Within PBEsol, Hf1 N2 Zr1 in R-3m, No. 166 is found to have a formation energy of -1.9 eV per atom.